orthorhombic BrCuHgSe (Pmma), Sb at the Hg position (site 2 of 2), on 1 of 8 sublattice sites by r2SCAN+D3(BJ) → substitution energy E_sub 1.88 eV
orthorhombic In₃La₂MgZn₄ (C222), Ge at the In position (4-fold site), on 1 of 9 sublattice sites by PBEsol → substitution energy E_sub -0.06 eV